Calculated properties

PBEsol run on Ca4Ni4Cd in C2/m finished: DOS within ~0.2 eV of E_F = 0.522 states/eV per atom
HISS run on CaLaAg2Pb2 in P-3m1, using the CaLaCu2Pb2 cell parameters finished: DOS within ~0.2 eV of E_F = 0.314 states/eV per atom
r2SCAN run on La3Cu2Zn4 in C2/m, strained +1.2% in shear between [100] and [010] finished: DOS within ~0.2 eV of E_F = 0.805 states/eV per atom, E_strained − E_unstrained = 0.176 meV/atom, τ_shear = 0.211 GPa
HSE06 run on NbV3Mo2Si2 in Pmm2, +1.5% uniaxial strain along [010] finished: DOS within ~0.2 eV of E_F = 0.309 states/eV per atom, E_strained − E_unstrained = 3.716 meV/atom, uniaxial normal stress (compression negative) = 5.679 GPa
optB88-vdW run on TiMoN2 in P4/mmm finished: DOS within ~0.2 eV of E_F = 0.617 states/eV per atom, mean carrier speed at the Fermi energy = 5.087 10⁵ m/s
revTPSS run on NbIr2Al5 in I4/mmm, using the NbNi2Al5 cell parameters finished: DOS within ~0.2 eV of E_F = 0.111 states/eV per atom
HSE06 run on Mg2RhAl3 in R-3m, P = 5 GPa finished: DOS within ~0.2 eV of E_F = 0.263 states/eV per atom
AM05 run on Zr4RuAu in P4/mmm finished: DOS within ~0.2 eV of E_F = 0.626 states/eV per atom
PBEsol run on Sc3VIr4 in R-3m finished: DOS within ~0.2 eV of E_F = 0.973 states/eV per atom, spin polarisation in the vicinity of the Fermi level = 46.42 %, largest single-site spin moment (m_max) = 1.039 μ_B
LAK run on beta-Cr2N finished: DOS within ~0.2 eV of E_F = 0.985 states/eV per atom
r2SCAN run on MnPtCoAl in F-43m finished: DOS within ~0.2 eV of E_F = 0.215 states/eV per atom, mean carrier speed at the Fermi energy = 7.762 10⁵ m/s, spin polarisation in the vicinity of the Fermi level = 70.48 %, polycrystalline shear modulus in the Voigt-Reuss-Hill approximation = 88.29 GPa, VRH Young's modulus = 228.6 GPa, elastic tensor component C11 = 253.1 GPa
r2SCAN run on YGe3 in Cmcm finished: DOS within ~0.2 eV of E_F = 0.289 states/eV per atom
LDA run on Ni2CoCuSn4 in P-3m1, using the Ni2AuCuSn4 cell parameters finished: DOS within ~0.2 eV of E_F = 0.694 states/eV per atom
rMS-RPBEl run on FeCo7 in Fmmm finished: DOS within ~0.2 eV of E_F = 0.609 states/eV per atom, spin polarisation in the vicinity of the Fermi level = -54.24 %, largest single-site spin moment (m_max) = 2.748 μ_B
r2SCAN run on VMnAl2 in P4/mmm, biaxially strained by -1.5% in the (001) plane finished: DOS within ~0.2 eV of E_F = 0.497 states/eV per atom, mean carrier speed at the Fermi energy = 4.040 10⁵ m/s, spin polarisation in the vicinity of the Fermi level = -25.34 %, largest single-site spin moment (m_max) = 3.099 μ_B
r²SCAN+D3(BJ)-ATM+SOC run on Zr3Nb3Ir2 in Pmm2 finished: DOS within ~0.2 eV of E_F = 0.790 states/eV per atom
PBEsol run on CaAg in Pm-3m finished: DOS within ~0.2 eV of E_F = 0.747 states/eV per atom, mean carrier speed at the Fermi energy = 6.299 10⁵ m/s, polycrystalline shear modulus in the Voigt-Reuss-Hill approximation = 19.23 GPa, VRH Young's modulus = 50.11 GPa, elastic tensor component C11 = 61.24 GPa, elastic tensor component C12 = 32.90 GPa
r2SCAN run on Pb3CdSe4 in P4/mmm, -3% uniaxial strain along [110] finished: DOS within ~0.2 eV of E_F = 0.014 states/eV per atom, E_strained − E_unstrained = 10.69 meV/atom, uniaxial normal stress (compression negative) = -4.217 GPa
r2SCAN run on LaCr2SiGeC in P4mm finished: DOS within ~0.2 eV of E_F = 0.425 states/eV per atom, spin polarisation in the vicinity of the Fermi level = 3.45 %, polycrystalline shear modulus in the Voigt-Reuss-Hill approximation = 95.75 GPa, VRH Young's modulus = 231.4 GPa, elastic tensor component C11 = 265.9 GPa, elastic tensor component C12 = 99.66 GPa
r2SCAN run on ZrNbSiGe in Pmmm, biaxially strained by -1% in the (100) plane finished: DOS within ~0.2 eV of E_F = 0.547 states/eV per atom, mean carrier speed at the Fermi energy = 5.541 10⁵ m/s, E_strained − E_unstrained = 2.391 meV/atom, mean in-plane stress σ_∥ (positive = tensile) = -1.968 GPa
rMS-RPBEl run on LuZr4TiGe4 in P4/m finished: DOS within ~0.2 eV of E_F = 0.927 states/eV per atom
LDA run on La2NiVO6 in R-3 finished: DOS within ~0.2 eV of E_F = 0.495 states/eV per atom, spin polarisation in the vicinity of the Fermi level = -98.30 %, largest single-site spin moment (m_max) = 1.284 μ_B
r2SCAN run on V2C in I4/mcm finished: DOS within ~0.2 eV of E_F = 0.442 states/eV per atom
WC run on YRu in P63/mmc finished: DOS within ~0.2 eV of E_F = 0.430 states/eV per atom, mean carrier speed at the Fermi energy = 6.448 10⁵ m/s